DFT results

amorphous InGaZnO4 of low density (5.24 g/cm³), O atom (bonded to 1 In, 2 Ga and 1 Zn; 2.55 Å from the defect) at interstitial H (charge -1; as H on metal; nearest metals Zn at 1.6 Å, Zn at 1.7 Å, Ga at 2.7 Å, Zn at 3.1 Å and In at 3.1 Å); r2SCAN (remark: such values missed their lab check; a learned potential made the glass; usually not the lowest form at this charge); ¹⁷O quadrupolar coupling constant C_Q -3.12 MHz; EFG asymmetry parameter η 0.56